DFT results

Ge(100)-(2×1), with one H on each dimer atom, etch step (*Ge)2(*GeH)Ge• + ClF3(g) → (*Ge)2(*GeH)GeF + ClF2(g) (the dangling bond taking F from ClF3), 1.28 nm² cell; r²SCAN+rVV10 (remark: a structure isn't fully relaxed); length of the new Ge-F bond in the product 1.77 Å